Al3BN2P2 (space group P-4m2, No. 115) by PET-OMAD-S+D3(BJ) (machine-learned potential) -> elastic constant C44 105.1 GPa, Poisson's ratio (Hill average) 0.294, Vickers hardness (empirical estimate) 10.89 GPa, longitudinal speed of sound in a polycrystal 9.071 km/s, transverse speed of sound in a polycrystal 4.896 km/s, elastic Debye temperature 700.4 K